Ge(100) 2×1 with both atoms of every dimer bearing one Cl, etch step (*Ge)2GeCl2 + Cl2(g) → (*Ge)GeCl3 + *GeCl (Cl2 breaking the Ge-Ge back bond; once the site has reacted with 1 Cl2), 1.28 nm² cell by rev-vdW-DF2//r2SCAN+rVV10 (remark: not checked against measurements; includes the strain of a crowded layer) → adsorption energy before reaction (negative if bound) -0.19 eV, reaction energy referenced to the separated reactants -2.01 eV
Si(111), with one H on each top Si atom, etch step (*Si)GeHCl2 + H2O(g) → *SiH + GeHCl2(OH)(g) (H2O breaking the last Ge-Si back bond), 1.15 nm² cell by HSE06-D3(BJ)//r2SCAN+rVV10 with a CCSD(T) cluster correction (remark: not checked against measurements) → reactant adsorption energy (negative if bound) -0.21 eV, energy of the separated products relative to the separated reactants 0.40 eV, energy of the adsorbed products relative to the separated reactants 0.09 eV, desorption energy E_des of the volatile product 0.31 eV